With hybrid DFT (HSE06), we obtain for Be2Na2AsP (C2/m) a longitudinal speed of sound in a polycrystal of 6.248 km/s, a transverse speed of sound in a polycrystal of 3.840 km/s and an elastic Debye temperature of 482.3 K.